Simulation summary

formula & case & method & remark & mean bond distance for surface chlorine with 1 nearest-neighbour cation [Å] & average partial charge (Bader) on surface Cl attached to 1 cation [e] & mean surface M–(μ_4-O) bond distance [Å] & mean QTAIM charge of surface O with 4 nearest-neighbour cations [e] & mean surface M–(μ_2-OH) distance [Å] & average q_Bader of surface OH bound to 2 cations [e] \\
\hline
vacuum-separated HfO2 (100) slab containing 6 cation planes and constructed from the antipolar orthorhombic structure (space group Pbca) & indexed on a 10.0 × 5.2 × 5.0 Å cell, with 2 HCl taken up on each face per 26 Å² cell & r2SCAN+rVV10 & not checked against measurements & 2.39 & -0.64 & 2.16 & -1.33 & 2.14 & -0.67 \\